r²SCAN+rVV10 run on C20H14Te2 [No. 15] finished: electrons per atom (filled shells, Te 5p) = 4.0, band centre from the valence band top (filled shells, Te 5p) = -1.60 eV
DFT-r2SCAN run on In3YLa [No. 63] finished: states at the Fermi level = 0.56 per eV per atom
r²SCAN+rVV10 run on TcRb2I4Cl2 [No. 12] finished: field gradient Vzz (Cl) = 14.2 ×10²¹ V/m², field gradient's asymmetry (Cl) = 0.03, quadrupole coupling size (Cl) = 28.0 MHz, highest NQR line (Cl) = 14.0 MHz
DFT-r2SCAN run on ZnAgCa [No. 62] finished: resistivity times mean free path along worst axis = 17.1 ×10⁻¹⁶ Ω m²